| Crystal | System | Functional | Remark | Projectile's kinetic energy 12.2 fs into the simulation [eV] | Projectile's kinetic energy 14.3 fs into the simulation [eV] |
|---|---|---|---|---|---|
| clean β-Si$_{3}$N$_{4}$ (0001) surface after reconstruction | one impact of a neutral 5 eV H atom, at normal incidence, aim 0.1 Å from the highest Si, passing 0.10 Å from Si 0.6 Å beneath the top and 1.66 Å from N at the top, slab at T = 0 K, depths relative to the highest host atom (positive below, negative above) | r2SCAN molecular dynamics | one trajectory, not a mean | 4.60 | 4.54 |